Computed values

P-6m2 WC (11-20)/P41212 SiO2 (101) interface
functional: r²SCAN+rVV10 with HSE06 band edges
remark: this method failed a lab check: a barrier's change between two metals on one substrate
electron barrier: 3.34 eV
hole barrier: 4.21 eV

P63/mmc Ru (10-10)/P-4m2 InGaSb2 (100) [zincblende (110)] interface
functional: r²SCAN+rVV10 with HSE06 band edges
remark: this method failed a lab check: a barrier's change between two metals on one substrate
electron barrier: -0.20 eV
hole barrier: 0.32 eV